DFT results

Formula; System; Theory; Remark; Result
ligand stripping of Al(N(CH₃)₂)2* to the mono-ligated Al(N(CH₃)₂)* with N(CH₃)₂* left adsorbed on Al-terminated NiAl(100); -; harmonic transition-state theory on rev-vdW-DF2; this method missed its lab check on barriers; "log10(k1/s⁻¹), forward step, T = 200 °C 5.0; log10(k1/s⁻¹), forward step, T = 300 °C 6.5; log10(k1/s⁻¹), forward step, T = 400 °C 7.5; 300 °C reverse rate constant per site at unit coverages, log10(k/s⁻¹) 4.7"
dissociation of adsorbed CCH₂CHCC into adsorbed CCHCHCC and H on Ir(100); -; harmonic transition-state theory on RPBE//rev-vdW-DF2; -; "log10(k1/s⁻¹), forward step, T = 200 °C 4.4; log10(k1/s⁻¹), forward step, T = 300 °C 5.9; log10(k1/s⁻¹), forward step, T = 400 °C 7.0; 300 °C reverse rate constant per site at unit coverages, log10(k/s⁻¹) 4.4"
loss of one H atom from adsorbed SiH(CH₃)₃ to the Ru(0001) surface, leaving Si(CH₃)₃* and H*, at a chlorine precoverage of 5.9 atoms per nm²; slab cell with a surface area of 1.02 nm²; harmonic transition-state theory on RPBE//rev-vdW-DF2; "may be too fast, as any rise to the separated fragments isn't counted; the reactant is unbound in this method, so this means little"; "log10(k1/s⁻¹), forward step, T = 200 °C 4.8; log10(k1/s⁻¹), forward step, T = 300 °C 6.0; log10(k1/s⁻¹), forward step, T = 400 °C 6.9"
*Mo(CH₂CHCHCH₂)₃ → *Mo(CH₂CHCHCH₂)₂(CH₂CHCCH₂) + *H on Mo(110) predosed with hydrogen to 11.4 atoms nm⁻²; slab cell with a surface area of 1.75 nm²; harmonic transition-state theory on r²SCAN+rVV10//rev-vdW-DF2; "the same calculation in rev-vdW-DF2 missed its lab check on clean surfaces' barriers; may be too fast, as any rise to the separated fragments isn't counted"; "log10(k1/s⁻¹), forward step, T = 200 °C 7.7; log10(k1/s⁻¹), forward step, T = 300 °C 8.6; log10(k1/s⁻¹), forward step, T = 400 °C 9.3; log10(sr) at 300 °C, with sr the reactive sticking coefficient without blocking by the layer 0.0"
the reaction Rh(MeCp)(chd)* → Rh(cyclo[C(CH2)CHCHCHCH])(chd)* + H* on Rh(211); chd: 1,3-cyclohexadiene; harmonic transition-state theory on rev-vdW-DF2; "this method missed its lab check on barriers; an adsorbate's ring lies on the surface, and has nearly left its metal"; "log10(k1/s⁻¹), forward step, T = 200 °C 9.0; log10(k1/s⁻¹), forward step, T = 300 °C 9.7; log10(k1/s⁻¹), forward step, T = 400 °C 10.1"
Si₂Cl₆* dissociation to 2 SiCl₃* on the Si termination of CoSi₂(111), precovered with 8.1 Cl per nm²; slab cell with a surface area of 1.12 nm²; harmonic transition-state theory on rev-vdW-DF2; "this method missed its lab check on clean surfaces' barriers; the surface itself rearranges; the barrier may be too high, as the path starts above the reactants' lowest state; the layer rearranges into a higher form than its reference, and a lower one may exist; only an estimate, as no saddle converged; may be too fast, as any rise to the separated fragments isn't counted; further bonds break past the saddle"; "log10(k1/s⁻¹), forward step, T = 200 °C -48.7; log10(k1/s⁻¹), forward step, T = 300 °C -38.2; log10(k1/s⁻¹), forward step, T = 400 °C -30.7"